HSE06 gives an unsaturated bond on a Ga atom bonded to three N atoms, close to the interface of SiO2 on the polar faces of GaN (0.7 Å into the GaN from its (0001) gallium-face interface with SiO2 (interface 1)) (remark: one site in one model; shallow levels aren't counted) a lowest-energy charge state with the Fermi level at the GaN valence band edge of 1 e and a most stable defect charge when the Fermi energy is at the bottom of the GaN conduction band of 0.00 e.